DFT results

| formula | space group | method | ΔH_f [eV per atom] |
|---|---|---|---|
| Ta₃Cs₂I₆Cl₃ | C2/m, #12 | rev-vdW-DF2 | -1.08 |
| Ra2BiI | R-3m | r2SCAN+rVV10 | -1.47 |
| Li3NbSe4 | P-43m | HSE06 | -1.15 |
| PbMnO3 | Fd-3m | r2SCAN+U | -1.52 |
| Ru₂Ca₂NaSi₂ | I4/mmm, #139 | r2SCAN | -0.59 |
| bismuth (Bi) | P6/mmm, #191 | r2SCAN+rVV10 | 0.10 |
| Na2FeO3 | C2/c | r2SCAN | -1.67 |
| rocksaline WMgN₂ | - | r2SCAN | -1.07 |
| Au₃Cl₃F₄ | P1̄, #2 | r2SCAN+rVV10 | -0.80 |
| TaCsI₆ | P3̄1c, #163 | r2SCAN+rVV10 | -0.78 |
| SrBe2TiO5 | R3m | r2SCAN | -3.11 |
| BiIr2AsS2 | P21 | r2SCAN+rVV10 | -0.47 |
| AlSr₂SbO₆ | I4/mmm, #139 | r2SCAN | -2.77 |
| KVMoO6 | P-1 | r2SCAN+rVV10 | -2.37 |
| VLaTeO₆ | P4̄2₁m, #113 | r2SCAN+rVV10 | -2.43 |
| LiYSiO4 | Fdd2 | r2SCAN | -3.17 |